Simulation summary

r2SCAN-D4//ωB97X-D3(BJ) gives the gas-phase dissociative ionization e⁻ + NHEt → NEt⁺ (rearranged) + H + 2 e⁻ (parent molecule: ethylaminyl radical) (remark: not checked against measurements) a thermochemical reaction threshold ΔE(0 K) of 10.42 eV.

CCSD(T)//ωB97X-D3(BJ) predicts that H⁻ formation from gaseous CoHF₂ by electron-induced ion-pair dissociation, leaving CoF₂⁺ (remark: not checked against measurements; spin-contaminated) has a thermochemical reaction threshold ΔE(0 K) of 11.75 eV.

ωB97M-V//ωB97X-D3(BJ) predicts that the gas-phase dissociative ionization e⁻ + ZnF(OH) → Zn(OH) + F⁺ + 2 e⁻ (remark: not checked against measurements) has a thermochemical reaction threshold ΔE(0 K) of 22.68 eV.

r2SCAN-D4//ωB97X-D3(BJ) predicts that the gas-phase dissociative ionization e⁻ + SeMe(CF3) → Se(CF3)⁺ + CH3 + 2 e⁻ (remark: not checked against measurements) has a thermochemical reaction threshold ΔE(0 K) of 12.52 eV.

CCSD(T)//ωB97X-D3(BJ) gives the gas-phase dissociative electron attachment e⁻ + AlH(nBu) → Al(nBu) + H⁻ (remark: not checked against measurements) a thermochemical reaction threshold ΔE(0 K) of 1.27 eV.

ωB97M-V//ωB97X-D3(BJ) predicts that the gas-phase ion-pair formation e⁻ + AlMe2(NMe3) → AlMe(NMe3)⁺ + CH3⁻ + e⁻ (remark: not checked against measurements) has a thermochemical reaction threshold ΔE(0 K) of 8.17 eV.

PBE0-D3(BJ)//ωB97X-D3(BJ) predicts that the gas-phase ion-pair formation e⁻ + Ru(PhEt)(dmbd) → Ru(PhEt)⁻ + dmbd⁺ + e⁻ (PhEt: ethylbenzene, dmbd: 2,3-dimethylbutadiene) (remark: not checked against measurements) has a thermochemical reaction threshold ΔE(0 K) of 11.45 eV.

ωB97M-V//ωB97X-D3(BJ) predicts that the gas-phase dissociative electron attachment e⁻ + HfF4(SMe2) → HfF3(SMe2) + F⁻ (remark: not checked against measurements) has a thermochemical reaction threshold ΔE(0 K) of 3.71 eV.

ωB97M-V//ωB97X-D3(BJ) gives dissociative ionization of gaseous ZnH(SH) to ZnH⁺ + SH + 2e⁻ by electron impact (remark: not checked against measurements) a thermochemical reaction threshold ΔE(0 K) of 11.50 eV.

B2GP-PLYP-D3(BJ)//ωB97X-D3(BJ) gives the loss of F⁻ from WSF₄ on gas-phase electron attachment to leave neutral WSF₃ (remark: not checked against measurements) a thermochemical reaction threshold ΔE(0 K) of 2.13 eV.

ωB97M-V//ωB97X-D3(BJ) gives the GeO⁺ + OH⁻ channel in the electron-impact ion-pair dissociation of gas-phase GeO(OH) (remark: not checked against measurements) a thermochemical reaction threshold ΔE(0 K) of 10.61 eV.

r2SCAN-D4//ωB97X-D3(BJ) gives the gas-phase ion-pair formation e⁻ + SnHMe3 → SnMe3⁺ + H⁻ + e⁻ (remark: not checked against measurements) a thermochemical reaction threshold ΔE(0 K) of 8.84 eV.

ωB97M-V//ωB97X-D3(BJ) gives the gas-phase dissociative electron attachment e⁻ + GeCl3(NEt2) → GeCl2(NEt2)⁻ + Cl (remark: not checked against measurements) a thermochemical reaction threshold ΔE(0 K) of 0.70 eV.

CCSD(T)//ωB97X-D3(BJ) predicts that the gas-phase dissociative electron attachment e⁻ + 1-C6H12 → CH3CH2CH2CHCHCH2⁻ + H (parent molecule: 1-hexene) (remark: not checked against measurements) has a thermochemical reaction threshold ΔE(0 K) of 3.07 eV.

ωB97M-V//ωB97X-D3(BJ) gives the gas-phase dissociative ionization e⁻ + TeOBr2 → TeOBr⁺ + Br + 2 e⁻ (remark: not checked against measurements) a thermochemical reaction threshold ΔE(0 K) of 11.01 eV.

CCSD(T)//ωB97X-D3(BJ) predicts that the gas-phase dissociative electron attachment e⁻ + C6H5I → Ph⁻ + I (parent molecule: iodobenzene) (remark: not checked against measurements) has a thermochemical reaction threshold ΔE(0 K) of 1.72 eV.

CCSD(T)//ωB97X-D3(BJ) predicts that the BCl(NH₂)⁻ + NH₂ channel of dissociative attachment to BCl(NH₂)₂ in the gas phase (remark: not checked against measurements) has a thermochemical reaction threshold ΔE(0 K) of 4.74 eV.

CCSD(T)//ωB97X-D3(BJ) gives the gas-phase ion-pair formation e⁻ + As(O)H2 → As(O)H⁺ (rearranged) + H⁻ + e⁻ (remark: not checked against measurements) a thermochemical reaction threshold ΔE(0 K) of 9.09 eV.

ωB97M-V//ωB97X-D3(BJ) gives the gas-phase ion-pair formation e⁻ + InMe2(CH2tBu) → InMe(CH2tBu)⁺ + CH3⁻ + e⁻ (remark: not checked against measurements) a thermochemical reaction threshold ΔE(0 K) of 8.22 eV.

B2GP-PLYP-D3(BJ)//ωB97X-D3(BJ) predicts that dissociative ionization of gaseous ZrCl₃(OCH₂CF₃) to ZrCl₃⁺ + OCH₂CF₃ + 2e⁻ by electron impact (remark: not checked against measurements) has a thermochemical reaction threshold ΔE(0 K) of 12.95 eV.

PBE0-D3(BJ)//ωB97X-D3(BJ) predicts that the gas-phase ion-pair formation e⁻ + ZrF4(NMe3) → ZrF3(NMe3)⁺ + F⁻ + e⁻ (remark: not checked against measurements) has a thermochemical reaction threshold ΔE(0 K) of 8.87 eV.

r2SCAN-D4//ωB97X-D3(BJ) gives the gas-phase dissociative electron attachment e⁻ + Mo(iPrCp)2H2 → Mo(iPrCp)H2⁻ + iPrCp (remark: not checked against measurements; the double hybrid and the other functionals disagree; a ground state's spin is unsure) a thermochemical reaction threshold ΔE(0 K) of 3.66 eV.

ωB97M-V//ωB97X-D3(BJ) gives the loss of H⁻ from S(O)H on gas-phase electron attachment to leave neutral SO (remark: not checked against measurements) a thermochemical reaction threshold ΔE(0 K) of 1.74 eV.

B2GP-PLYP-D3(BJ)//ωB97X-D3(BJ) gives dissociative ionization of gaseous ZrCl₃Br into ZrCl₂Br + Cl⁺ + 2 e⁻ by electron impact (remark: not checked against measurements) a thermochemical reaction threshold ΔE(0 K) of 17.82 eV.

B2GP-PLYP-D3(BJ)//ωB97X-D3(BJ) predicts that the gas-phase ion-pair formation e⁻ + GaH → Ga⁺ + H⁻ + e⁻ (remark: not checked against measurements) has a thermochemical reaction threshold ΔE(0 K) of 8.15 eV.

B2GP-PLYP-D3(BJ)//ωB97X-D3(BJ) gives the gas-phase dissociative electron attachment e⁻ + HfCp(OMe)2 → Hf(OMe)2⁻ + Cp (remark: not checked against measurements) a thermochemical reaction threshold ΔE(0 K) of 4.13 eV.

B2GP-PLYP-D3(BJ)//ωB97X-D3(BJ) gives the gas-phase dissociative electron attachment e⁻ + ZrCpMe2 → ZrCpMe⁻ + CH3 (remark: not checked against measurements; a ground state's spin is unsure) a thermochemical reaction threshold ΔE(0 K) of 2.56 eV.

CCSD(T)//ωB97X-D3(BJ) predicts that dissociative ionization of gaseous CF₃OH to CF₃⁺ + OH + 2e⁻ by electron impact (parent molecule: trifluoromethanol) has a thermochemical reaction threshold ΔE(0 K) of 13.91 eV.

B2GP-PLYP-D3(BJ)//ωB97X-D3(BJ) predicts that the gas-phase ion-pair formation e⁻ + HfMeCl2 → HfMeCl⁺ + Cl⁻ + e⁻ (remark: not checked against measurements) has a thermochemical reaction threshold ΔE(0 K) of 8.65 eV.

B2GP-PLYP-D3(BJ)//ωB97X-D3(BJ) gives the production of SiH₃⁻ plus Te(SiH₃) by dissociative attachment of a free electron to vapor-phase Te(SiH₃)₂ (remark: not checked against measurements) a thermochemical reaction threshold ΔE(0 K) of 1.45 eV.

B2GP-PLYP-D3(BJ)//ωB97X-D3(BJ) predicts that electron-impact cracking of SiHFClI gas to SiHClI⁺ + F + 2e⁻ (remark: not checked against measurements) has a thermochemical reaction threshold ΔE(0 K) of 13.92 eV.

B2GP-PLYP-D3(BJ)//ωB97X-D3(BJ) predicts that the gas-phase dissociative electron attachment e⁻ + Si(vinyl)2 → Si(vinyl) + C2H3⁻ (remark: not checked against measurements) has a thermochemical reaction threshold ΔE(0 K) of 3.06 eV.